DFT results

PdK2F6 (No. 164), Ag replacing Pd (AgPd), substitution level 1/6; PBEsol; substitution energy: 2.82 eV
Ag3RuSc4 (110) (No. 123), 4.6 Å thick film; r2SCAN; work function: 3.54 eV
CuAg2SbSe4 (No. 121), Mg replacing Ag (MgAg), substitution level 1/8; r2SCAN; substitution energy: -2.22 eV
Co2TaB4 (No. 71); PBEsol; lowest optical phonon at the zone centre (negative if imaginary): 172.2 cm⁻¹
Bi2AsS (R-3m), (11-20) surface, 6.0 Å film; PBEsol; theoretical band gap: 0.00 eV
Pr2NBi (No. 129); r2SCAN; magnetic moment: 1.00 μB per atom
LuSeH (No. 187); SCAN+rVV10; volume: 15.2 Å³ per atom
Pd3Se (No. 63), Br replacing Se (BrSe), substitution level 1/8; PBEsol; substitution energy: 1.21 eV
AuCo2Te4 (No. 141), Se replacing Te (SeTe), substitution level 1/16; r2SCAN+SOC; density of states within about 0.4 eV of the Fermi level: 0.332 states/eV per atom
AuRbCsP (No. 40); r2SCAN; formation energy: -0.57 eV per atom
CsIBr2 (R-3m), (11-20) surface, 12.8 Å film; WC; electron affinity: 3.97 eV
Ta4Hf2C5 (No. 12), Si replacing C (SiC) (next to 6 Hf), substitution level 1/15; BEEF-vdW; density of states within about 0.4 eV of the Fermi level: 0.339 states/eV per atom
Al7P3As4 (R3m), neutral Al vacancy (site 1 of 7), 56-atom cell; r2SCAN (remark: doubtful: the moment doesn't fit the electron count, so bands are partly filled on this k-mesh); theoretical widest gap near the Fermi level: 0.947 eV; theoretical gap between filled and empty levels: 0.000 eV
U4O8BrCl3, sheet; PBEsol (remark: doubtful); ionization energy: 5.69 eV
Ru2SrBaO6 (100) (No. 121), 5.6 Å thick film; PBEsol; density of states within about 0.2 eV of the Fermi level: 0.660 states/eV per atom; largest spin moment on one atom: 0.000 μB; spin polarisation near the Fermi level: -5.10 %
Rh4NbHf5 (No. 123); MACE-MPA-0 (machine-learned potential); lowest optical phonon at the zone centre (negative if imaginary): 36.17 cm⁻¹